Calculated properties

crystal  space group  system  method  remark  result
the aqueous oxidation of the Si-Si bond of Si(SiH3)(OH)2-SiH3 (a cluster model of silicon) by peracetic acid  -  3 further explicit waters, etchant at 1 mol/L, multistep oxidation  LC-ωPBE-D3(BJ)/SMD//B3LYP-D4  this method missed its lab check  Gibbs free energy of activation ΔG‡ at 25 °C for the greatest climb from the reactants or any previously reached minimum 94.9 kJ/mol; log10 of the Eyring rate constant per bond (s⁻¹) at 25 °C and 1 M etchant -3.8
LuNiP  P6$_3$/mmc  r2SCAN structure  PBEsol + Boltzmann transport with a constant relaxation time  the same calculation in r2SCAN missed its lab check on Hall coefficients for a constant mean free path  ordinary Hall effect (OHE) coefficient in a weak a-axis magnetic field at 295 K (negative for electrons) -1.11 ×10⁻¹⁰ m³/C; low-field ordinary Hall coeff. (295 K, B ∥ c, n-type negative) 8.96 ×10⁻¹⁰ m³/C; low-field ordinary Hall constant at 295 K, averaged over field directions (positive if hole-like) 2.25 ×10⁻¹⁰ m³/C
O interstitial inside the layer of free-standing monolayer 2H-MoTe$_2$  -  -  dielectric-dependent range-separated hybrid r2SCAN  the defect holds the carrier little better than the perfect sheet does; a charge is only barely stable; such values missed their lab check  transition level ε(−1/0) measured from the VBM 1.75 eV; transition level ε(−1/0) measured down from the CBM 0.15 eV; vacuum-referenced (0/-1) charge transition level -3.65 eV
ZrSi2-type LuGe$_2$  -  -  DFT-PBEsol  not checked against measurements  resistivity–mean free path product for transport along a, constant-λ approximation 13.3 ×10⁻¹⁶ Ω m²; ρ₀λ product along b (constant mean free path approximation) 18.8 ×10⁻¹⁶ Ω m²; ρ₀λ product along c (constant mean free path approximation) 9.48 ×10⁻¹⁶ Ω m²; (ρ₀λ)_avg, average over transport directions, constant mean free path 12.8 ×10⁻¹⁶ Ω m²
three-layer MoS$_2$/WS$_2$/MoS$_2$ vdW heterostack with stacking order AbA-BcB-AbA  -  sites lettered from the bottom, anions in capitals, strained to a common lattice  HSE06 on r2SCAN+rVV10 geometries  not checked against measurements  valence band edge E$_v$ at the zone centre relative to the vacuum above the top surface -5.660 eV; share of the VBM partial charge density in layer 1 from the bottom 16 %; share of the VBM partial charge density in layer 2 from the bottom 68 %; share of the VBM partial charge density in layer 3 from the bottom 16 %; conduction band edge at K with respect to the vacuum level above the slab -4.221 eV; layer 1 contribution to the CBM (layers counted from the bottom) 50 %
the gas-phase dissociation Fe(CO)2(NO)2 → Fe(CO)2(NO) + NO  -  -  B2GP-PLYP-D3(BJ)//ωB97X-D3(BJ)  not checked against measurements  BDE at 0 K 1.41 eV
isolated neutral Ar–Rh atom pair  -  lowest electronic state found, relative to the separate atoms  scalar-relativistic ωB97M-V  not checked against measurements  interaction energy at a separation of 0.25 Å 8605.0 eV; interaction energy at a separation of 0.3 Å 5721.5 eV; interaction energy at a separation of 0.35 Å 3951.5 eV; interaction energy at a separation of 0.4 Å 2745.4 eV; interaction energy at a separation of 0.45 Å 1969.9 eV; interaction energy at a separation of 0.5 Å 1453.1 eV
β-Ga$_2$O$_3$  -  beryllium at the gallium position (Be$_\text{Ga}$), tetrahedral Ga site, charge -1  DFT-HSE06  -  Be self-force constant along the softest principal axis 7.1 eV/Å²; Be self-force constant in the principal direction of intermediate stiffness 12.8 eV/Å²; on-site spring constant k$_{max}$ of beryllium in the direction of greatest stiffness 16.0 eV/Å²
F adsorbed on clean Mo(100), coverage 1.3 nm⁻²  -  reaction HF(g) → F(surface) + 1/2 H2(g), 0.79 nm² cell  rev-vdW-DF2//r2SCAN+rVV10  r2SCAN+rVV10 missed its lab check; a rebuilt layer, which a real surface needn't reach; r2SCAN+rVV10's magnetism here may be an artefact  average reaction energy from zero to this coverage -1.62 eV
AlH$_2$I_ads → AlH$_2$_ads + I_ads on aluminum-terminated theta-phase CuAl$_2$(001)  -  -  RPBE//rev-vdW-DF2  -  activation energy from the adsorbed reactant 0.09 eV; TS energy vs. gas-phase reactant -1.23 eV
HMe-amd adsorbed on Cu(111)  -  HMe-amd: N,N'-dimethylacetamidine  detailed balance with unit sticking on optB88-vdW//rev-vdW-DF2  the same calculation in rev-vdW-DF2 missed its lab check on binding energies  log10 of the rate constant for desorption in s⁻¹ at 200 °C 6.5; log10 of the rate constant for desorption in s⁻¹ at 300 °C 8.3; log10 of the rate constant for desorption in s⁻¹ at 400 °C 9.6
the aqueous cleavage of the B-O bond of B(OH)2-OSi(OH)3 (a cluster model of borosilicate glass) by water (helped by acetic acid)  -  3 further explicit waters, etchant at 1 mol/L, an alternative to the lowest path found, associative path  ωB97M-V/C-PCM//B3LYP-D4  this method missed its lab check  Gibbs free energy of activation ΔG‡ at 25 °C for the greatest climb from the reactants or any previously reached minimum 61.1 kJ/mol